First-principles data

Compound & Space group & Method & Remark & Highest phonon wavenumber at q = 0 (without LO–TO splitting) [cm⁻¹] \\
\hline
BaPdInGa & R3m & N12 & without LO-TO splitting & 174 \\
tetragonal GaMnSi & I4/mmm & GGA-PBEsol & without LO-TO splitting & 462 \\